DFT results

Within rSCAN, NaCl-type sodium bromide is found to have an electron effective mass of 0.32 m_e.

Within r2SCAN, BeZnS2 (Pmc21) is found to have a formation energy of -1.1 eV/atom.

Within PET-MAD-S 1.6 (machine-learned potential), SrZn3Al4 (P4/mmm) (remark: without LO-TO splitting) is found to have a highest zone-center phonon of 283 cm-1.

orthorhombic InGa3As4 (indium gallium arsenide) (Pmm2) was studied in HISS (remark: without LO-TO splitting), where its highest zone-center phonon equals 278 cm-1.

Within mBEEF, orthorhombic N1 O2 Pb1 Sb1 (Ima2) (remark: doubtful: the gap is so narrow that the bands may be inverted) is found to have an electron effective mass of 1.10 m_e.

Within PBE0, cubic CaMg3Se4 (calcium magnesium selenide) (Pm-3m) (remark: doubtful: it includes the strain energy of another functional's geometry) is found to have an energy of mixing from MgSe and CaSe in the Fm-3m structure of 57.87 meV/atom.

Within r2SCAN+D3(BJ), K4SeSO6 (P3m1) (-2% biaxial strain in the (0001) plane) is found to have an energy relative to the unstrained cell of 3.083 meV/atom and a mean in-plane stress, positive in tension of -1.394 GPa.

Within optPBE-vdW, monoclinic Mg3Be2CdTe6 (magnesium beryllium cadmium telluride) (Cm) is found to have a formation energy of -0.6 eV/atom.

CaF2-type platinum dialuminide (-2.4% uniaxial strain along [111]) was studied in HSE06, where its density of states within about 0.2 eV of the Fermi level equals 0.334 states/eV per atom, its mean Fermi velocity equals 11.64 10⁵ m/s, its energy relative to the unstrained cell equals 5.888 meV/atom and its uniaxial stress, positive in tension equals -4.002 GPa.

Within HSE06, NbRu2Al (Fm-3m) (+1.5% uniaxial strain along [111], other dimensions held) (remark: doubtful) is found to have a computed band gap of 0.3 eV.

monoclinic Cd6 Se1 Te5 (Cm) (+2.25% biaxial strain in the (010) plane, other dimensions held) was studied in PBEsol, where its lowest optical phonon at the zone centre (negative if imaginary) equals 28.38 cm⁻¹.

Within r2SCAN, cubic intermetallic MgHfIrAl (F-43m) is found to have a lattice constant a of 6.380 Å, a density of 10.79 g/cm³ and a mean distance to the nearest neighbour of 2.762 Å.

Within PBEsol, tetragonal gallium vanadate (I41/a) is found to have a lowest optical phonon at the zone centre (negative if imaginary) of 55.17 cm⁻¹, a mean electronic relative permittivity of 4.231, a long-wavelength refractive index (mean over directions) of 2.057 and a birefringence (extraordinary less ordinary index) of -0.382.

Within r2SCAN, monoclinic intermetallic AuAg2Zn (C2/m) is found to have a lattice constant a of 5.613 Å, a lattice constant b of 5.616 Å, a lattice constant c of 4.189 Å, a density of 12.02 g/cm³, a mean distance to the nearest neighbour of 2.806 Å and a mean distance from Au to its 12 nearest neighbours of 2.860 Å.

ZnGePSb (Cc) was studied in PBEsol (remark: doubtful), where its electron effective mass equals 0.04 m_e.

rhombohedral Al5 As1 Sb4 (R3m) (-0.8% biaxial strain in the (0001) plane) was studied in PET-MAD-S 1.6 (machine-learned potential), where its energy relative to the unstrained cell equals 1.381 meV/atom and its mean in-plane stress, positive in tension equals -0.974 GPa.

monoclinic Ge1 O16 Sn3 Zn8 (Cm) was studied in PBEsol, where its volume equals 11 Å³/atom.

Within LDA (VWN), tetragonal intermetallic LiMgLaPd2 (I-4m2) is found to have a density of states within about 0.2 eV of the Fermi level of 0.488 states/eV per atom.

cubic intermetallic CuZnIn (F-43m) was studied in SG4 (remark: without LO-TO splitting), where its highest zone-center phonon equals 190 cm-1.

trigonal Cd3 Hg1 S2 Se2 (P3m1) was studied in PET-OMat-S (machine-learned potential), where its lowest optical phonon at the zone centre (negative if imaginary) equals 24.19 cm⁻¹, its mean lattice thermal conductivity at 300 K equals 1.840 W/(m K), its lattice thermal conductivity across the c axis at 300 K equals 2.040 W/(m K), its lattice thermal conductivity along the c axis at 300 K equals 1.438 W/(m K) and its mean lattice thermal conductivity at 300 K with a single isotope of each element equals 1.866 W/(m K).

TaIrGe (F-43m) was studied in GW (G₀W₀@PBEsol), where its computed smallest direct gap equals 2.216 eV.

Within PBEsol, tetragonal Bi1 N1 Y2 (P4/nmm) (-1% biaxial strain in the (110) plane) (remark: without LO-TO splitting) is found to have a highest zone-center phonon of 510 cm-1.

Within r2SCAN, rhombohedral AlGaN2 (aluminum gallium nitride) (R3m) is found to have a volume of 11 Å³/atom.

orthorhombic Hf2TiN (hafnium titanium nitride) (Cmmm) was studied in PBEsol, where its density of states within about 0.2 eV of the Fermi level equals 0.602 states/eV per atom, its mean Fermi velocity equals 3.248 10⁵ m/s, its Drude plasma energy (mean over directions) equals 3.566 eV and its resistivity times mean free path, ρλ (mean over directions) equals 14.95 10⁻¹⁶ Ω m².